Computed values

We ran r²SCAN on a (110)-oriented surface of fcc lanthanum metal (space group Fm-3m, No. 225) (terminated by half a plane of La, with La beneath) and found that its average surface stress (fxx + fyy)/2 (positive in tension) is 1.0 N/m.
When a (10-10)-oriented surface of hexagonal germanium oxide (Ge-terminated, with O beneath, from the bulk band edges) is calculated with r²SCAN, the ionization energy is 10.05 eV.
When the (100) surface of CuNiO2 (space group C2/m) (ending in O over CuNi, from the bulk band edges) is calculated with r2SCAN+U, the EA is 3.95 eV.
We ran HSE on a (10-10)-oriented surface of MnSnVF6 (space group P-31c, No. 163) (terminated by half a plane of Sn2F4, with MnV beneath, from the bulk band edges) and found that its ionization energy is 4.46 eV.